DFT results

amorphous InGaZnO₄, Zn atom (bonded to 4 O; 3.40 Å from the defect) at an O vacancy holding two H (charge +2; as one H on metal and a hydroxyl; the missing O was bonded to 2 Ga and 1 Zn; nearest metals Ga at 1.8 Å, Ga at 1.9 Å, Zn at 2.5 Å, Zn at 3.9 Å and Ga at 3.9 Å) by HSE06 on r²SCAN geometries (remark: such values missed their lab check; a learned potential made the glass) => ⁶⁷Zn C_Q 23.1 MHz